DFT results

At the transition-state theory on optB88-vdW//r2SCAN+rVV10 (no better than guessing on published processes) level, the initial uptake of tricarbonyl(trimethylenemethane)ruthenium after the inhibitor acetic acid (100 Pa; a layer with a one-molecule gap in each cell wherever it stays) on unterminated Ru(0001) vs. β-Si3N4(0001) functionalized with OH at 6.0/nm² and NH at 6.0/nm² (gas-phase precursor at a pressure of 10 Pa) (remark: r2SCAN+rVV10 missed its lab check on sticking probabilities; first steps on ideal surfaces, not a film's selectivity; the limits are for a further step that takes 1 s or no time; the slab has a lower form; this approach missed its lab check on selectivity; uptake on Ru(0001) is rough; uptake on hydroxylated Si3N4 may be too low) shows a lower-bound log₁₀ uptake-rate ratio, Ru(0001)/hydroxylated Si3N4, at 250 °C of -10.3, a lower-bound log₁₀ uptake-rate ratio, Ru(0001)/hydroxylated Si3N4, at 350 °C of -8.7, an upper-bound log₁₀ uptake-rate ratio, Ru(0001)/hydroxylated Si3N4, at 250 °C of -9.0 and an upper-bound log₁₀ uptake-rate ratio, Ru(0001)/hydroxylated Si3N4, at 350 °C of -6.6.